Task: estimate the PET-OMAD-S (machine-learned potential) result for HfTe4Ti in Imma.
Answer: frequency of the lowest Γ-point optical mode (negative values denote imaginary frequencies) 54.51 1/cm

Task: estimate the DFT (r2SCAN) result for Sn substituting for Ga (Sn_{Ga}) in CaGaRh2Si in I4mm (substitution level 1/5).
Answer: substitution energy 0.48 eV

Q: What does DFT (r2SCAN) give for HfO8Ti2W (100) in Cmmm (9.9 Å slab) (remark: doubtful: the cells may differ in a second way, such as a distortion that only some of them made, so their differences needn't come from the stated change)?
A: The work function Φ is 4.31 eV.

Task: estimate the DFT (r2SCAN) result for Cu substituting for Ta (Cu_{Ta}) (3-fold site) in Ba5O15Ta4 in P-3m1 (substitution level 1/4).
Answer: lattice parameter along the a axis 5.728 angstrom, c 11.85 angstrom, mean distance between the dopant and its 3 nearest neighbours 1.814 angstrom and ΔV_atom/V_atom -2.427 %

Task: estimate the PET-OMAD-S (machine-learned potential) result for GePbPd6Sc in P-6.
Answer: volume per atom 16.1 A^3/atom

Task: estimate the DD-RSH-CAM result for Sn substituting for As (Sn_{As}) in AsH4NaO5 in P2_1/m (substitution level 1/4).
Answer: theoretical electronic gap between occupied and empty levels 7.320 eV, cell spin magnetic moment 1 μB and largest local magnetic moment (spin contribution) 0.902 μB

Task: estimate the DFT (r2SCAN) result for Au8Sb (100) in I4/mmm (8.9 Å slab) (remark: doubtful).
Answer: N(E) within ~0.2 eV of EF 0.333 states/eV per atom

Q: What does DFT (PBEsol) give for a (001) film of TbScGe (about 8 Å thick, with Er for the outermost Tb)?
A: The spin polarization near EF is -90.05 % and the largest local magnetic moment (spin contribution) is 2.411 μB.

Task: estimate the hybrid DFT (HSE06) result for the (100) surface of PtTe5 in P2/m (15.3 Å film) (remark: doubtful).
Answer: N(E) within ~0.2 eV of EF 0.384 states/eV per atom

Q: What does DFT-LDA give for Sc2Se3 in Fddd?
A: The theoretical electronic band gap is 0.49 eV.
In the lab, Sc2Se3 (Fddd) shows a band gap of 2.13 eV.

Q: What does DFT (r2SCAN) give for a neutral Zr-on-Pb antisite in Zr2PbO2 in I4/mmm (25-atom cell, from the pure elements)?
A: The formation energy E_f is 1.54 eV.

Q: What does DFT (r2SCAN) give for Ge substituting for Fe (Ge_{Fe}) in FeNbO6Sr2 in Fm-3m (substitution level 1/4)?
A: The N(E) within ~0.4 eV of EF is 0.137 states/eV per atom, the spin polarization near EF is -100 %, the cell spin magnetic moment is 14 μB and the largest local magnetic moment (spin contribution) is 4.009 μB.